Sr2Bi2ZnTi3O12 (Cmm2, #35)
functional: r²SCAN
ΔEf: -2.67 eV per atom

BaGa3AlThN6 (P1, #1)
functional: r²SCAN
ΔEf: -0.98 eV per atom

tetragonal perovskite RbTaO3 (P4mm)
functional: r²SCAN
ΔEf: -2.83 eV per atom

SbNOF8 (P1, #1)
functional: r²SCAN
ΔEf: -1.59 eV per atom

RuB2 (R-3m, #166)
functional: optB86b-vdW
ΔEf: -0.20 eV per atom

LiYMgWN4 (I-4)
functional: r²SCAN
ΔEf: -1.12 eV per atom

SrSnN2 (R-3m, #166)
functional: r²SCAN
ΔEf: -0.41 eV per atom

PbBiTe4 (R-3m, #166)
functional: r²SCANh
ΔEf: -0.24 eV per atom

Ti3NbN4 (P-3m1, #164)
functional: r²SCAN
ΔEf: -1.80 eV per atom

Fe2Ni3Al (Cmmm, #65)
functional: r²SCAN
ΔEf: -0.25 eV per atom

Sc2Ti4O11 (C2/c, #15)
functional: r²SCAN
ΔEf: -3.40 eV per atom

MoO2F (Imma, #74)
functional: r²SCAN
ΔEf: -2.36 eV per atom